## tetragonal Cd₃SnTe₄ [P4/mmm]
GGA-PBE results
electronic density of states near the Fermi level (within about 0.2 eV): 0.286 states/eV per atom
Hill shear modulus: 21.18 GPa
Young's modulus (Voigt–Reuss–Hill average): 54.93 GPa
elastic stiffness constant C11: 69.58 GPa
elastic stiffness constant C12: 38.41 GPa
elastic stiffness constant C13: 24.54 GPa

## InAl5As2Sb4 [P3m1]
r²SCAN results
electron band mass: 0.10 mₑ